{"compound": "Mn diffusion along the Σ17 (410)[001] symmetric tilt grain boundary in fcc Cu", "method": "r2SCAN", "remark": "this method missed its lab check", "energy of substitutional Mn above the most favourable Mn configuration there [eV]": 0.00, "energy of substitutional Mn paired with an Cu-site vacancy, relative to the lowest-energy Mn state there [eV]": 0.42, "interstitial or interstitialcy Mn defect energy, with the most stable Mn state there as zero [eV]": 0.33}